DFT results

Crystal & Symmetry & Case & Theory & Remark & Heat of formation [eV/atom] \\
\hline
magnesium tin telluride MgSn5Te6 & #12 & - & HSE06 & - & -0.38 \\
GeSeTe & #11 & - & rev-vdW-DF2 & - & -0.10 \\
Ta-W-Ru compound Ta3W3Ru2 & #71 & - & r2SCAN & - & -0.04 \\
MgBe4SSe4 & #160 & - & HSE06 & - & -1.00 \\
cerium copper boride CeCu3B2 & #191 & - & r2SCAN & - & 0.09 \\
ZnSnS & P21/m & - & PBEsol & - & -0.17 \\
magnesium lithium phosphide MgLiP & #129 & - & HSE06 & - & -0.77 \\
Co5PbGe & P4/mmm & - & PBEsol & - & 0.32 \\
Cd3Zn3S2Se4 & P3m1 & - & LDA & - & -0.64 \\
HfFeNiSi2 & I-4m2 & - & r2SCAN-L & - & -0.59 \\
WV2CN2 & #139 & - & PBEsol & - & -0.66 \\
niobium vanadium oxide NbV3O8 & #10 & - & PBEsol & - & -2.54 \\
calcium tin cadmium oxide CaSnCd2O4 & #39 & - & MACE-MPA-0+D3(BJ) (machine-learned potential) & - & -1.72 \\
tantalum molybdenum carbide Ta2Mo4C3 & #12 & C2/m-type order, 44% pairs of dissimilar atoms & PET-OMat-S (machine-learned potential) & - & -0.29 \\
W-Co-Cu compound WCoCu4 & #216 & - & MACE-MPA-0 (machine-learned potential) & - & 0.31 \\
Pd-In compound Pd4In3 & #148 & - & r2SCAN+D3(BJ)-ATM & doubtful: it includes the strain energy of another functional's geometry & -0.58 \\